First-principles data

* Ca3Au4Ge2 [C2/m], (1 1 0) face, d_slab = 8.2 Å: PET-OMAD-S (machine-learned potential) surface energy γ 0.9 J m-2
* Sr2PdZn [R3m], (11-20) surface, 6.6 Å film: DFT (PBEsol) surface energy γ 0.7 J m-2
* Au3GeSb [P-1], (1 0 0) face, d_slab = 8.5 Å: PBEsol+D3(BJ) (remark: doubtful: it includes the strain energy of another functional's geometry) surface energy γ 1.2 J m-2
* Pt2Ni5 [C2/m], (1 0 0) face, d_slab = 11.9 Å: MEAM (force field) surface energy γ 2.5 J m-2
* Cu8Sb [I4/mmm], (1 1 0) face, d_slab = 11.0 Å: DFT (PBEsol) surface energy γ 1.9 J m-2
* ordered CuTe0.5Se1.5 [Cc], (0 1 0) face, d_slab = 17.1 Å: r²SCAN+SOC (remark: doubtful: it includes the strain energy of another functional's geometry) surface energy γ 0.2 J m-2
* Ti3Cu2Ga [P4/mmm], (110) surface, 3.9 Å film: DFT-LDA (remark: doubtful: it includes the strain energy of another functional's geometry) surface energy γ 2.0 J m-2
* AlNbO4 [P21212], (010) surface, 9.9 Å film: r2SCAN meta-GGA surface energy γ 1.3 J m-2
* Fe3Sn [Pm-3m], (1 1 1) face, d_slab = 8.6 Å: r2SCAN meta-GGA surface energy γ 1.3 J m-2
* CsIBr2 [R-3m], (11-20) face, d_slab = 16.1 Å: MACE-MPA-0 (machine-learned potential) surface energy γ 0.1 J m-2
* CoPTe [Pca2_1], (0 1 0) face, d_slab = 5.8 Å: r2SCAN meta-GGA surface energy γ 0.6 J m-2
* Hf3Mn2Ir [P4/mmm], (1 1 0) face, d_slab = 8.9 Å: GAM (remark: doubtful: it includes the strain energy of another functional's geometry) surface energy γ 2.0 J m-2